Compound, Symmetry, Method, Remark, Density of states within about 0.2 eV of the Fermi energy [states/eV per atom]
Ca3Al4Zn2, P-62m, HSE06, doubtful, 0.359